Computed values

Crystal	Symmetry	System	Theory	Remark	Result
GaAs	F-43m	Tl on Ga's site at the coherent twin boundary on (111), a rotation twin, charge 0	r2SCAN (VASP)	-	Bader charge of Tl (on the site nearest the fault plane) 0.4 e; shortest Tl-As distance (on the site nearest the fault plane) 2.638 Å; displacement of Tl off its site (on the site nearest the fault plane) 0.01 Å; Bader charge of Tl (far from the fault) 0.4 e; shortest Tl-As distance (far from the fault) 2.634 Å; displacement of Tl off its site (far from the fault) 0.00 Å
ZrO2	Pca21	S_O, on the 4a site with 3 Zr + 1 O neighbours at a mean 2.23 Å	r2SCAN meta-GGA	this charge state isn't settled	distance from the S atom to its nearest neighbour, Zr (charge -2) 2.40 Å; displacement of the S atom from the lattice site (charge -2) 0.40 Å
hydroxylated monoclinic HfO2(-111) surface with terminal and bridging OH densities of 2.3 and 2.3 nm⁻², respectively	-	reaction O-H* + Zr(NMe2)4 → O-Zr(NMe2)3* + HNMe2 (first ligand exchange), 1.31 nm² cell	r2SCAN+rVV10	this method missed its lab check on barriers; includes a rearrangement after desorption	overall barrier (largest rise from any state to a later one, desorption included) 0.04 eV
amorphous SiO2 with 4.1×10¹⁴ OH/cm²	-	reaction [C4H7O2]* + MoCl5 → Cl* + [C4H7O2]MoCl4 at a full inhibitor layer of butanoic acid (bound by nPrCOOH + OH* → C4H7O2* + H2O; 3.4 per nm²), 1.45 nm² cell	rev-vdW-DF2//r2SCAN+rVV10	not checked against measurements; one patch of a glass that a learned potential made; the separated products may be too high; the slab has a lower form	reaction energy (from the separated reactants to the separated products) 0.08 eV